At the r2SCAN level, B on N's site next to C on N's site in h-BN (P63/mmc) (at the measured lattice, charge +1) (remark: such values missed their lab check) shows an initial-state N 1s binding-energy shift from the perfect crystal (one atom 2.3 Å from the defect's centre) of 0.46 eV, an initial-state N 1s binding-energy shift from the perfect crystal (one atom 2.6 Å from the defect's centre) of 1.12 eV, an initial-state N 1s binding-energy shift from the perfect crystal (one atom 3.2 Å from the defect's centre) of 1.00 eV, an initial-state N 1s binding-energy shift from the perfect crystal (one atom 3.3 Å from the defect's centre, the lower in value of 2 sorts there) of 0.92 eV, an initial-state N 1s binding-energy shift from the perfect crystal (one atom 3.3 Å from the defect's centre, the higher in value of 2 sorts there) of 1.24 eV and an initial-state N 1s binding-energy shift from the perfect crystal (one atom 3.4 Å from the defect's centre) of 1.31 eV.
At the r2SCAN level, calcium at the gallium position paired with aluminum at the gallium position in gallium nitride (net charge -1 e) (remark: such values missed their lab check) shows an initial-state N 1s binding-energy shift from the perfect crystal (one atom 1.2 Å from the defect's centre) of -1.65 eV, an initial-state N 1s binding-energy shift from the perfect crystal (one atom 2.4 Å from the defect's centre) of -0.46 eV, an initial-state N 1s binding-energy shift from the perfect crystal (one atom 2.5 Å from the defect's centre) of -0.50 eV, an initial-state N 1s binding-energy shift from the perfect crystal (one atom 2.8 Å from the defect's centre, the lower in value of 2 sorts there) of -1.41 eV, an initial-state N 1s binding-energy shift from the perfect crystal (one atom 2.8 Å from the defect's centre, the higher in value of 2 sorts there) of -1.30 eV and an initial-state N 1s binding-energy shift from the perfect crystal (one atom 3.4 Å from the defect's centre) of -0.59 eV.
According to r2SCAN, zirconium at the aluminum position paired with yttrium at the aluminum position in aluminum nitride (net charge +1 e) (remark: such values missed their lab check) has an initial-state N 1s binding-energy shift from the perfect crystal (one atom 1.3 Å from the defect's centre) of 0.58 eV, an initial-state N 1s binding-energy shift from the perfect crystal (one atom 2.0 Å from the defect's centre) of 1.01 eV, an initial-state N 1s binding-energy shift from the perfect crystal (mean over 2 atoms 2.7 Å from the defect's centre) of -0.03 eV, an initial-state N 1s binding-energy shift from the perfect crystal (mean over 2 atoms 3.1 Å from the defect's centre) of 0.65 eV, an initial-state N 1s binding-energy shift from the perfect crystal (mean over 2 atoms 3.3 Å from the defect's centre) of 0.60 eV and an initial-state N 1s binding-energy shift from the perfect crystal (one atom 3.6 Å from the defect's centre) of 0.09 eV.